First-principles data

- polar orthorhombic (Pca21) HfO2 with Gd on 6.25% of the cation sites and compensating vacancies on 1.56% of the O sites, clamped to the polar phase's (001) plane at +2% biaxial strain, in its own lowest orientation, one quasi-random Hf30Gd2O63 cell: r²SCAN+rVV10 (remark: not checked against measurements) energy referenced to the polar Pca21 film -15.5 meV per formula unit